## bare Cu(111) surface, reaction AlMe2(OiPr) → AlMe(OiPr)* + Me* (AlMe2(OiPr) = isopropoxodimethylaluminium) at a full inhibitor layer of acetic acid (bound by AcOH → C2H3O2* + ½ H2; 6.7 per nm²), less one molecule per cell,, 1.48 nm² cell
r2SCAN+rVV10 results
remark: an unconfirmed saddle; the inhibitors move aside, over an unknown barrier
QTAIM charge of the reacting Cu atom at the transition state: 0.04 e
QTAIM charge of the reacting Al atom at the transition state: 2.53 e
QTAIM charge of the reacting C atom at the transition state: -0.65 e